α-cristobalite SiO2(101) with 4.9 single silanols per nm², reaction O-H* + AlEt3 → O-AlEt2* + C2H6 (first ligand exchange), 1.63 nm² cell; r2SCAN+rVV10 (remark: not checked against measurements); binding energy before reaction (negative if bound) -1.34 eV; overall reaction energy, from separated reactants to separated products -2.13 eV; overall reaction energy at the best site found, separated reactants to separated products -2.88 eV; ΔE$_{rxn}$ from the separated reactants to the adsorbed products, prior to desorption -2.51 eV; desorption energy of the gaseous product 0.38 eV
clean Si(001)-(2×1), reaction AsH3(g) → AsH2* + H* (dissociative adsorption) at neighbouring atoms of two dimers in one row (bare Si and bare Si), A = 2.36 nm² per surface cell; r2SCAN+rVV10 (remark: not checked against measurements); binding energy before reaction (negative if bound) -1.01 eV